Computed values

strontium aluminum bismuth oxide Sr2AlBiO6 (space group #123) by SevenNet-l3i5 (machine-learned potential) -> lowest optical phonon frequency at Γ (imaginary shown as negative) -81.90 cm⁻¹
GaB3N2P2 (space group #44), -0.8% (010) biaxial strain by PBE0 -> calculated direct gap Eg,dir 3.401 eV
Fe2Pt3Ni3 intermetallic (space group #115) by DFT-PBEsol -> unit-cell parameter a 3.677 Å, unit-cell parameter c 7.444 Å, crystallographic density Dx 14.41 g/cm^3, average nearest-neighbor distance ⟨dNN⟩ 2.569 Å, smallest first-neighbour distance of platinum 2.552 Å, distance from platinum to the furthest atom in its first coordination sphere 2.681 Å
Mo3ReS8 (space group P-6m2), +3% biaxial strain in the (0001) plane, other dimensions held by PBE+D3(BJ) -> largest local spin magnetic moment μ_spin 0.328 μB, strain energy 18.45 meV per atom, direction-averaged in-plane stress σip (positive for tension) 5.601 GPa
TaNb2CN2 (space group #71) by DFT-PBE -> volume 10.9 Å³/atom
51R-carborundum (space group #160), +2% (0001) biaxial strain by GFN1-xTB (tight binding) -> calculated direct gap Eg,dir 3.009 eV [measured: unstrained SiC (cubic, F-43m): smallest direct gap 6.0 eV (300 K)]
CoCu3 intermetallic (space group #123) by DFT-PBE -> density of electronic states g(E) within roughly 0.2 eV on either side of the Fermi level 0.714 states/eV per atom, Fermi velocity averaged over the Fermi surface 3.774 10⁵ m/s, near-EF spin polarization -56.54 %, largest local spin magnetic moment μ_spin 1.657 μB
body-centered cubic molybdenum by CHGNet 0.3.0 (machine-learned potential) -> bulk modulus K 292 GPa [measured: bulk modulus 272 GPa]
h-boron nitride by GW (G₀W₀@PBE) -> calculated band gap 5.08 eV [measured: band gap 5.96 eV (hexagonal, indirect)]
Sc4Co7Ge6 (space group Im-3m), +1.6% uniaxial strain along [111] by DFT-r2SCAN -> volume 14.0 Å³/atom
wurtzite aluminium nitride by DFT-PBEsol -> calculated direct gap Eg,dir 4.080 eV [measured: band gap 6.2 eV (2H, 300 K)]
SnGe6SeTe6 (space group #8) by HSE06@PBE -> calculated direct gap Eg,dir 0.625 eV